Task: estimate the r2SCAN + T-matrix and Boltzmann transport result for Y on In's site in zinc-blende InP (F-43m) (neutral, 1e20 defects/cm³) (remark: this method missed its lab check).
Answer: mean phonon-defect scattering rate from the force-constant change alone (0.5 THz) 0.11 ns⁻¹, mean phonon-defect scattering rate from the force-constant change alone (1 THz) 2.8 ns⁻¹, mean phonon-defect scattering rate from the force-constant change alone (1.5 THz) 42 ns⁻¹, mean phonon-defect scattering rate from the force-constant change alone (2 THz) 41 ns⁻¹ and mean phonon-defect scattering rate from the force-constant change alone (3 THz) 13 ns⁻¹

Q: What does PBEsol (partly with r2SCAN force constants) + T-matrix and Boltzmann transport give for Bi at the Zn position in ZnO (q = +1, defect density 1×10²⁰ cm⁻³, without phonon-carrier scattering) (remark: the same calculation in r2SCAN missed its lab check on dopants that give free carriers; the defect's scattering is probably a little low; the longest shear waves are probably too slow)?
A: The mean phonon-defect scattering rate from the force-constant change alone (0.5 THz) is 0.24 ns⁻¹ and the mean phonon-defect scattering rate from the force-constant change alone (1 THz) is 3.5 ns⁻¹.

Q: What does r2SCAN + T-matrix and Boltzmann transport give for an interstitial As atom in cubic diamond (C) (q = +2, 1 unpaired spin, defect density 1e20 cm⁻³, without phonon-carrier scattering) (remark: this method missed its lab check on dopants that give free carriers; leaves out scattering by the defect's spin or reorientation)?
A: The mean phonon-defect scattering rate from the force-constant change alone (4 THz) is 1.1 ns⁻¹, the mean phonon-defect scattering rate from the force-constant change alone (6 THz) is 6.9 ns⁻¹, the mean phonon-defect scattering rate from the force-constant change alone (8 THz) is 39 ns⁻¹, the mean phonon-defect scattering rate from the force-constant change alone (12 THz) is 160 ns⁻¹, the mean phonon-defect scattering rate from the force-constant change alone (16 THz) is 200 ns⁻¹ and the mean phonon-defect scattering rate from the force-constant change alone (24 THz) is 150 ns⁻¹.

Q: What does r2SCAN + T-matrix and Boltzmann transport give for C at the Mg position in MgO (net charge -2, 2 unpaired e⁻, C relaxes off-site to a V-C_i-like complex, 1E20 defects/cc, no scattering by free electrons or holes) (remark: this method missed its lab check on dopants that give free carriers; the defect's scattering is probably a little low; leaves out scattering by the defect's spin or reorientation)?
A: The mean phonon-defect scattering rate from the force-constant change alone (2 THz) is 48 ns⁻¹, the mean phonon-defect scattering rate from the force-constant change alone (3 THz) is 310 ns⁻¹, the mean phonon-defect scattering rate from the force-constant change alone (4 THz) is 220 ns⁻¹, the mean phonon-defect scattering rate from the force-constant change alone (6 THz) is 280 ns⁻¹, the mean phonon-defect scattering rate from the force-constant change alone (8 THz) is 250 ns⁻¹ and the mean phonon-defect scattering rate from the force-constant change alone (12 THz) is 270 ns⁻¹.

Task: estimate the r2SCAN + T-matrix and Boltzmann transport result for Er at the Si position in β-Si$_{3}$N$_{4}$ (P6$_{3}$/m, hexagonal) (q = -1, defect density 1×10²⁰ cm⁻³, without phonon-carrier scattering) (remark: this method missed its lab check on dopants that give free carriers; the defect's scattering is probably a little low; this method makes the pure crystal's conductivity far too high).
Answer: mean phonon-defect scattering rate from the force-constant change alone (2 THz) 3.2 ns⁻¹, mean phonon-defect scattering rate from the force-constant change alone (3 THz) 44 ns⁻¹, mean phonon-defect scattering rate from the force-constant change alone (4 THz) 150 ns⁻¹, mean phonon-defect scattering rate from the force-constant change alone (6 THz) 250 ns⁻¹, mean phonon-defect scattering rate from the force-constant change alone (8 THz) 190 ns⁻¹ and mean phonon-defect scattering rate from the force-constant change alone (12 THz) 130 ns⁻¹

Q: What does r2SCAN + T-matrix and Boltzmann transport give for Mn at the Si position in 4H-SiC (P6$_{3}$mc, hexagonal) (4H, Si(k) site, charge state -2, 5 unpaired electrons, free-carrier scattering neglected, defect concentration 1 × 10²⁰ cm⁻³) (remark: this method missed its lab check on dopants that give free carriers; the defect's scattering is probably a little low; leaves out scattering by the defect's spin or reorientation)?
A: The mean phonon-defect scattering rate from the force-constant change alone (2 THz) is 0.11 ns⁻¹, the mean phonon-defect scattering rate from the force-constant change alone (3 THz) is 0.56 ns⁻¹, the mean phonon-defect scattering rate from the force-constant change alone (4 THz) is 2.0 ns⁻¹, the mean phonon-defect scattering rate from the force-constant change alone (6 THz) is 26 ns⁻¹, the mean phonon-defect scattering rate from the force-constant change alone (8 THz) is 150 ns⁻¹ and the mean phonon-defect scattering rate from the force-constant change alone (12 THz) is 86 ns⁻¹.

Task: estimate the r2SCAN + T-matrix and Boltzmann transport result for Zn on Ga's site in alpha-Ga2O3 (R-3c) (charge -1, no free-carrier scattering, 1e20 defects/cm³) (remark: this method missed its lab check on dopants that give free carriers; the defect's scattering is probably a little low).
Answer: mean phonon-defect scattering rate from the force-constant change alone (1.5 THz) 0.14 ns⁻¹, mean phonon-defect scattering rate from the force-constant change alone (2 THz) 0.48 ns⁻¹, mean phonon-defect scattering rate from the force-constant change alone (3 THz) 5.3 ns⁻¹, mean phonon-defect scattering rate from the force-constant change alone (4 THz) 29 ns⁻¹, mean phonon-defect scattering rate from the force-constant change alone (6 THz) 32 ns⁻¹ and mean phonon-defect scattering rate from the force-constant change alone (8 THz) 59 ns⁻¹

Q: What does HSE06 (partly with r2SCAN force constants) + T-matrix and Boltzmann transport give for interstitial N in diamond cubic Si (Fd-3m) (neutral, 1 unpaired electron, 1e20 defects/cm³) (remark: the same calculation in r2SCAN missed its lab check; leaves out scattering by the defect's spin or reorientation; from a small supercell, whose images affect the defect strongly)?
A: The mean phonon-defect scattering rate from the force-constant change alone (1 THz) is 0.047 ns⁻¹, the mean phonon-defect scattering rate from the force-constant change alone (1.5 THz) is 0.26 ns⁻¹, the mean phonon-defect scattering rate from the force-constant change alone (2 THz) is 1.0 ns⁻¹, the mean phonon-defect scattering rate from the force-constant change alone (3 THz) is 35 ns⁻¹, the mean phonon-defect scattering rate from the force-constant change alone (4 THz) is 95 ns⁻¹ and the mean phonon-defect scattering rate from the force-constant change alone (6 THz) is 96 ns⁻¹.